Simulation summary

ordered Mo₀.₅W₀.₅S₂, neutral sulfur on the tungsten site in a sheet, 36-atom simulation cell by DFT (PBEsol) → thickness t measured between outermost atomic centres 3.146 angstrom, mean outward relaxation of the nearest neighbours around the defect 0.047 angstrom, max. displacement of host atoms 0.096 angstrom
ThCr2Si2-type BaRu2As2 (space group I4/mmm) by DFT (r2SCAN) → DOS within ~0.4 eV of EF 0.353 states/eV per atom
NbMoS4 (space group C2/m), sheet, 1 layer by PBE+D3(BJ) → average distance from each atom to its closest neighbor 2.422 angstrom, thickness t measured between outermost atomic centres 3.140 angstrom, length of lattice vector a 3.243 angstrom, b-axis lattice constant 5.623 angstrom
rock salt nickel oxide, aluminum-on-nickel substitution, 25% Al-doped by r2SCAN+rVV10 (remark: not the ground state) → DOS within ~0.4 eV of EF 0.307 states/eV per atom, spin polarisation of the electronic states near the Fermi level -95.15 %
B1 hafnium carbide, (001) face, 9.3 Å thin film by MACE-MPA-0 (machine-learned potential) → surface energy γ 2.02 J/m^2; vs observed: HfC (phase not stated): mean surface energy = 1.825 J/m² (1773 K, multiphase equilibrium)
ZnGa2S4, Cu substituting for Zn in a sheet, 1 in 4 by HSEsol → calculated largest energy gap near the Fermi level 0.674 eV, calculated occupied-unoccupied gap 0.372 eV
Sb₄AsTe₄Br, two-dimensional (2D) nanosheet by DFT (PBE) (remark: doubtful) → electron affinity χ 4.29 eV
InGaNAs (space group P3m1), (112̄0) face, 5.6 Å thin film by DFT (PBEsol) → valence band maximum below the vacuum level 5.14 eV